{"formula": "GaIn2P3", "sg": "C2/m", "xc": "LDA", "DOS near EF (about ±0.4 eV) [states/eV per atom]": 0.494}
{"formula": "In3Se4", "sg": "R-3m", "case": "Mo substituting for In (6-fold site), 1 in 12", "xc": "rVV10", "DOS near EF (about ±0.4 eV) [states/eV per atom]": 0.315, "near-EF spin polarization [%]": -11.53, "maximum spin magnetic moment on a single atom [μ_B]": 1.968}